Simulation summary

PBEsol on HSE06 geometries run on monoclinic HfO2 [P21/c], nearest-neighbor Zr(Hf)–N(i) pair, charge 0, spin 1/2, about C1 symmetry, nucleus: O with 1 N at 1.38 Å, 2 Hf at 2.16 to 2.22 Å and 1 Zr at 2.32 Å, 1.38 Å from the atom with the most spin (remark: this charge is never the stable one) finished: isotropic part of the ¹⁷O hyperfine tensor = -9.50 MHz, ¹⁷O anisotropic HFCC A_aniso (A∥ = A_iso + 2A_aniso) = -36.6 MHz, ¹⁷O NQCC = -8.84 MHz, N↑ − N↓ in the atom's Voronoi cell = 0.205 electrons
LAK on r²SCAN geometries run on non-crystalline Ga-Zn oxide of metal composition Ga:Zn = 1:5, O atom (bonded to 1 Ga and 2 Zn; to 1 Ga and 3 Zn without the defect; 3.87 Å from the defect) at interstitial H (charge -1; as a hydroxyl; nearest metals Zn at 2.3 Å, Zn at 2.5 Å, Zn at 2.8 Å, Zn at 3.0 Å and Zn at 3.4 Å) (remark: such values missed their lab check; a learned potential made the glass; metals trap two of the electrons, and in HSE06 such forms are almost never as stable as charge +1; includes a lasting rearrangement of the glass) finished: ¹⁷O quadrupole coupling constant (C_Q) = 4.66 MHz
RPBE run on single W atom adsorbed on the Cu(100) surface at 1/4 ML O coverage (remark: not checked against measurements; the adatom is metastable, as it's lower once it enters or rearranges the surface; it may sink or react before it hops; the added element's arrangement is assumed) finished: hopping diffusion barrier E_hop along the lowest-barrier direction = 0.424 eV
r²SCAN run on GaN [P63mc], ordered substitutional alloy with Sc occupying 1/4 of the Ga sites, wurtzite phase, neutral P3m1 Ga3ScN4 cell with complete (0001) layers of Sc, sheared on the (10-10) plane in the [-12-10] direction, remaining stresses relaxed to zero (remark: a metastable form, as the cell has a lower one with no load) finished: Ga-N bond length (most elongated bond of this type) under a shear strain of 0% = 1.982 angstrom, Ga-N bond length (most elongated bond of this type) under a shear strain of 1.4% = 1.986 angstrom, Ga-N bond length (most elongated bond of this type) under a shear strain of 3.5% = 1.992 angstrom, Ga-N bond length (most elongated bond of this type) under a shear strain of 7% = 2.003 angstrom, Ga-N bond length (most elongated bond of this type) under a shear strain of 10.5% = 2.015 angstrom, Ga-N bond length (most elongated bond of this type) under a shear strain of 14% = 2.026 angstrom
HSE06 run on O vacancy with 2 added Cl atoms near the amorphous Al2O3/amorphous InGaZnO4 interface, a-InGaZnO4 side of interface 1, d = 0.2 Å (remark: one site in one model; a lower structure may be missing; its depth differs with its charge; not checked against measurements) finished: energy released on binding 2 free Cl atoms at constant charge +2 = 2.02 eV, energy released on binding 2 free Cl atoms, for E_F = E_VBM of amorphous InGaZnO4 = 2.02 eV, −ΔE for the capture of 2 free Cl atoms, E_F at midgap of a-InGaZnO4 = 2.02 eV
r²SCAN+rVV10 run on hydroxyl-terminated MgO(111) (bridging OH, 13.1 nm⁻²), gain peak (mostly the C-H stretch of CH3 bonded to N; the 2nd highest in wavenumber of 3 such) in the infrared difference spectrum (after less before, reacting groups only, field normal to the surface, 20 cm-1 line width) of the step O-H* + Hf(NMe2)4 → O-Hf(NMe2)3* + HNMe2, slab model with a cell area of 0.9 nm² (remark: not checked against measurements; the product may have lower forms) finished: integrated absorption intensity A gained per cell, as for one IR line of equal height = 170 km/mol
r²SCAN molecular dynamics run on p(2×2)-reconstructed clean Si(100) with buckled dimers, one impact of a neutral 50 eV Xe atom, incident perpendicular to a 0 K slab, targeted 0.1 Å from the uppermost Si atom, undeflected path passing 0.10 Å from a top Si atom and 1.82 Å from one 1.4 Å below the top (remark: the slab is thin for this impact; one trajectory, not a mean) finished: kinetic energy of the retained atoms at the end of the 546 fs run = 7.07 eV, final potential energy gain after 546 fs = 22.66 eV, energy extracted by the damping forces emulating the rest of the solid over the whole 546 fs run = 19.90 eV
rev-vdW-DF2 run on subsurface interstitial C under the Si/Ti-terminated C54-TiSi2(131) surface, axes a < b < c, 1.4 C atoms/nm², most stable site 2.15 to 4.3 Å deep finished: largest shift in a host atom's position = 0.27 angstrom, strain energy in the host matrix = 1.00 eV
transition-state theory on PBEsol with r²SCAN+rVV10's prefactor run on adsorbed Rh monomer at a type-B step (triangular microfacet) on Au(111) (remark: the same calculation in r2SCAN+rVV10 missed its lab check on barriers; the adatom is metastable, as it's lower once it enters or rearranges the surface; functionals disagree on its spin; the prefactor is assumed, and may be tenfold off; only a scale, as the barrier is under 3 kT) finished: push-out rate per path for descending the step at 400 °C = 1.1e+11 s⁻¹
BEEF-vdW on rev-vdW-DF2 geometries run on adsorbate-free Ag(111) surface, ordered monolayer of the phosphonic acid C18H39O3P (R-PO(OH)2 → RPO3* + H2, R = octadecyl), 2-molecule cell, 3.97 molecules/nm² (remark: this kind of calculation missed its lab check; such changes were mostly too negative) finished: work function shift ΔΦ on coating = 0.69 eV
RPBE run on Co 6-atom cluster supported on TiN(111) with a complete NH layer occupying the next layer of N sites, minimum-energy configuration found, non-reacted with the surface (remark: the same calculation in r2SCAN+rVV10 missed its lab check; the intact adatom is only metastable; rests on an intact structure that is metastable against reacting with the surface; an idealized termination) finished: energy gain per atom on clustering of isolated adatoms (positive if clustering is favourable) = 0.17 eV, adatom detachment energy (one atom, final state an isolated adatom) = 0.05 eV
r²SCAN run on Ga2O3 [C2/m], cleavage along the (-201) plane, β-gallia structure, a > c > b, β = 104°, cleavage between two adjacent gallium planes separated by 1.07 Å finished: rigid decohesion energy at an opening of 1.4 Å = 3.718 J m-2, rigid decohesion energy at an opening of 1.9 Å = 4.354 J m-2, rigid decohesion energy at an opening of 2.6 Å = 4.784 J m-2, rigid decohesion energy at an opening of 3.6 Å = 4.982 J m-2, decohesion energy for complete rigid separation = 5.086 J m-2
PBEsol run on bare Ru(0001), band of the antisymmetric C-H stretch of CH3 bonded to C (4 modes per cell) at the reacting site after the step ZnEt2 → ZnEt* + Et*, 1.0 nm² cell (remark: not checked against measurements; the product may have lower forms) finished: IR band intensity per simulation cell (electric field along the surface normal) = 9.2 km/mol
r²SCAN ΔSCF on r²SCAN+rVV10 geometries run on hydroxyl-terminated α-Al2O3(0001) at a bridging OH coverage of 15.3 nm⁻², C atom (in a molecule with no bond to the surface; bonded to H, 2 C and Ru; one of 10 alike) of intact adsorbed RuCp2, surface coverage 0.73 nm⁻² (remark: not checked against measurements) finished: core-level C 1s binding-energy shift (relative to C bonded to H, 2 C and Ru in gaseous RuCp2) = -0.87 eV, initial-state part of the C 1s shift (relative to C bonded to H, 2 C and Ru in gaseous RuCp2) = -0.19 eV, final-state (screening) part of the C 1s shift (relative to C bonded to H, 2 C and Ru in gaseous RuCp2) = -0.68 eV
ωB97M-V/C-PCM//B3LYP-D4 run on F⁻ attack on a SiF3-OSi(OH)3 cluster representing SiO2 with Si–O bond rupture in aqueous medium, microsolvated with 1 extra H2O, 1 mol·L⁻¹ etchant, associative (via adduct) (remark: this method missed its lab check; with so few waters the separated reactants lie too high, so the etchant seems too reactive) finished: Gibbs free energy of association of the separated reactants into the reactant complex at 25 °C = -21.5 kJ mol⁻¹, Gibbs free energy of the first transition state (Si-F bond formation) relative to the separated reactants at 25 °C = -20.1 kJ mol⁻¹, ΔG of the first intermediate (adduct) vs. separated reactants at 25 °C = -77.3 kJ mol⁻¹, ΔG of TS2 vs. separated reactants (Si–O formation, 25 °C) = -56.0 kJ mol⁻¹, G_rel of intermediate 2 (adduct, 25 °C, reference: reactants at infinite separation) = -65.4 kJ mol⁻¹, G_rel of the 3rd TS (Si–O bond scission with H transfer, T = 25 °C, zero at isolated reactants) = -6.9 kJ mol⁻¹
r²SCAN-D4/SMD//B3LYP-D4 run on breaking of the Si-Ge bond in a cluster model of SiGe, SiH(GeH3)(OH)-GeH3, by HF with H3O⁺ participation in the aqueous phase, extra explicit H2O: 3, etchant: 1 mol/L, preassociated, mechanism: associative (remark: this method missed its lab check) finished: Gibbs free energy of association of the separated reactants into the reactant complex at 25 °C = 22.1 kJ mol⁻¹, first transition-state Gibbs energy referenced to infinitely separated reactants (silicon–fluorine bond formation and 2 hydrogen transfers, 25 °C) = 49.8 kJ mol⁻¹, G_rel of the intermediate (adduct, 25 °C, separated reactants as reference) = 26.7 kJ mol⁻¹, ΔG(TS2, Si–Ge cleavage + 2 H transfers) vs. separated reactants at 25 °C = 93.5 kJ mol⁻¹, Gibbs free energy of the product complex relative to the separated reactants at 25 °C = -75.0 kJ mol⁻¹
r²SCAN+rVV10//rev-vdW-DF2 run on conversion of adsorbed AlH(CH3)2Cl and adsorbed RuCl(CO)3 into adsorbed Ru(CH3)Cl(CO)3 and adsorbed AlH(CH3)Cl on Al/Ru-terminated RuAl(110) (remark: this method puts whole depositions too far uphill; the slab's lower magnetic state isn't used) finished: reaction energy for separately adsorbed reactants and products = -0.62 eV
r²SCAN on HSE06 geometries run on wurtzite AlN [P63mc], nearest-neighbor C(N)–Zn(Al) pair, charge -1, spin 1/2, about C3v symmetry, nucleus: N with 3 Al at 1.85 to 1.86 Å and 1 Zn at 2.00 Å, 3.3 Å from the atom with the most spin, mean of 3 alike (remark: in a test radical the isotropic part was over 25% off the all-electron value) finished: isotropic hyperfine parameter A_iso of ¹⁴N = 5.69 MHz, ¹⁴N anisotropic hyperfine constant b (A∥ = a + 2b) = 2.49 MHz
LAK on r²SCAN geometries run on non-crystalline In-Zn oxide of metal composition In:Zn = 2:1, In atom (bonded to 6 O at 2.17 to 2.33 Å), sample 4, generated by quenching, no defect introduced (remark: such values missed their lab check, which had only other elements; a learned potential made the glass) finished: C_Q(¹¹⁵In) = -148 MHz
r²SCAN with a full core hole run on a-In–Ga–Zn–O with cation ratio In:Ga:Zn = 3:2:1, O atom (neighbours Ga at 1.90 Å (which has 5 O), In at 2.10 Å (6 O), In at 2.15 Å (6 O)), defect-free, melt-quenched sample 3, broadened by 1 eV, energy scale aligned to the experimental peak of ZnO (remark: such values missed their lab check; a learned potential made the glass) finished: photon energy at which the O K-edge absorption cross section first reaches 0.25 Mb = 531.53 eV, center of mass of the O K-edge XAS spectrum between 528 and 548 eV = 538.44 eV, O K-edge XAS peak position (1st of 3 peaks) = 533.3 eV, E_peak (O K-edge XAS, 2nd of 3 peaks) = 538.3 eV, O K-edge XAS peak energy E_peak (3rd of 3) = 545.0 eV
r²SCAN with a full core hole run on low-density amorphous InGaZnO4 (5.24 g/cm³), O atom (neighbours Ga at 1.83 Å (which has 4 O), Ga at 1.85 Å (4 O), Zn at 1.94 Å (4 O)), defect-free, melt-quenched sample 6, broadened by 1 eV, energy scale aligned to the experimental peak of ZnO (remark: not checked against measurements; a learned potential made the glass) finished: O K-edge XANES peak cross-section (only peak) = 1.23 Mb
HSE06 run on cubic Y2O3 [Ia-3], nearest-neighbor F(O)–N(O) pair, charge +1, spin 1/2, about C1 symmetry, nucleus: O with 4 Y at 2.21 to 2.34 Å, 4.64 Å from the atom with the most spin finished: ¹⁷O HFC principal value A_ii (lowest in magnitude) = -3.24 MHz, principal component of A(¹⁷O) with the second-largest magnitude = -3.27 MHz, ¹⁷O principal hyperfine coupling constant (largest in magnitude) = -10.6 MHz, core-polarization contribution to the ¹⁷O isotropic hyperfine coupling constant = 1.98 MHz
LAK on r²SCAN geometries run on P-4m2 phase of GaAlAs2 in which sulfur substitutes for 6.25% of the arsenic atoms (1.4×10²¹ dopants per cm³), ordered alloy phase, periodic dopants in the neutral charge state, undoped r2SCAN lattice vectors, spin-orbit effects omitted (remark: not checked against measurements) finished: undoped-host Γ-valley offset E_Γ − E_c = 0.142 eV, change from undoped to doped in the band-edge-referenced energy of the conduction valley at k = 0 = -0.135 eV, Γ→M conduction valley energy at fraction 0.94 relative to the conduction band edge (undoped host) = 0.247 eV, change on doping in the energy of the conduction valley at 0.94 of the way from Γ to M relative to the band edge = 0.067 eV
a mean-field microkinetic model on rev-vdW-DF2 (worse than guessing on published processes) run on thermal NiCp(NO)/N2H4 ALD of Ni on Ni(111), doses: 10 Pa for 2 s then 100 Pa for 10 s, with 5 s purges (remark: this model missed its lab check; may miss an oxide, with no Hubbard U; the model has no sink for the precursor's carbon, so any that stays limits growth; saturation is unsure, as dense layers rebuild the surface; rests on which adsorbates are assumed to crowd each other; the precursor may go on decomposing, so the real window may end far lower; the film may be impure) finished: bottom of the ALD process temperature window, scan of 50–400 °C = 300 °C